r2SCAN+rVV10 gives Y6BiSb3Se2 in C2/m a DOS at the Fermi level (SOC included) of 0.31 per eV per atom.
r2SCAN+rVV10 predicts that CsCeGeTe3 in Cmcm, #63 has a minimum germanium–tellurium bond distance d_min of 2.84 Å, a minimum cerium–tellurium bond distance d_min of 3.20 Å and a minimum cesium–tellurium bond distance d_min of 3.85 Å.
r2SCAN+rVV10 predicts that SrHfBr6 in C2/m, #12 has an E_form of -1.85 eV atom⁻¹.
r2SCAN+rVV10 predicts that C3H9AsN6O4 in P-1, #2 has a C44 of 16.8 GPa, a C55 of 13.0 GPa, a C66 of 14.8 GPa, a C14 of -0.6 GPa, a C15 of -3.8 GPa and a C16 of 5.7 GPa.
r2SCAN predicts that Sc3MgNi8 in R3m, #160 (remark: metallic, and in good metals electrons carry most of the heat) has a Pugh's ratio B/G of 2.29, a compressional wave velocity of 6.05 km s⁻¹, a transverse wave speed cT of 3.18 km s⁻¹, a mean acoustic wave velocity of 3.55 km s⁻¹, a T_Debye of 448 K and a κL,min of 1.2 W m-1 K-1.
r2SCAN+rVV10 gives CsSn2Cl5 in I4/mcm, #140 an average Bader charge of Cs of 0.87 e, an average Bader charge of Sn of 1.32 e and an average Bader charge of Cl of -0.70 e.
r2SCAN+rVV10 predicts that Cs3Ge2I7 in I4/mmm, #139 has a Bader volume averaged over Cs sites of 41.3 Å³, a Bader volume averaged over Ge sites of 18.7 Å³ and a Bader volume averaged over I sites of 49.9 Å³.
r2SCAN gives Y2RhSi3 in P6/mmm an absorptive part ε2 of the interband dielectric function averaged from 800 to 2500 nm of 19.
r2SCAN+rVV10 gives C8H21NO3Se in P-1, #2 a number of 2p electrons per nitrogen atom in filled states of 3.1, a band center ε_2p − E_VBM of occupied N states of -6.91 eV, a number of 4p electrons per selenium atom in filled states of 2.2 and a band center ε_4p − E_VBM of occupied Se states of -4.38 eV.
r2SCAN predicts that Ba2CuAl4Si3 in P-4m2, #115 has a V/N of 21.3 Å³ per atom.
r2SCAN predicts that Y4AuSe2S in P2/m, #10 has an ε2^inter(3 eV) of 5.0 and an ε2^inter(5 eV) of 6.1.
r2SCAN predicts that ZnHfO3 in R-3c, #167 has a conduction-band effective mass of 0.42 m_e.
r2SCAN+rVV10 predicts that tin monoxide in I4/m, #87 has an electron effective mass in the ab plane of 3.8 m_e and an electron effective mass along c of 0.31 m_e.
r2SCAN predicts that LaRh2Zn4 in P42/mnm has a hyperbolic bandwidth of 0.00 eV and an absorptive part ε2 of the interband dielectric function averaged from 800 to 2500 nm of 37.
r2SCAN gives Ni2AuSe4 in P-1, #2 a Ni-site Vzz of 5.47 ×10²¹ V/m², an EFG asymmetry parameter η at the Ni site of 0.82, a magnitude of the Ni quadrupole coupling constant of 21.4 MHz and a highest-frequency Ni NQR line of 11.8 MHz.
r2SCAN gives Ca2Ni5C3 in P4/mbm, #127 a ρλ along the worst axis of 17.5 ×10⁻¹⁶ Ω m².